{"formula": "MgAl2O4 in non-crystalline form", "case": "one Kr atom", "xc": "rev-vdW-DF2 on r2SCAN+rVV10 geometries", "remark": "not checked against measurements; a learned potential made the glass", "energy of solution at the energetically preferred site (w.r.t. the free gas, negative means bound, median of 5 model cells) [eV]": 2.29}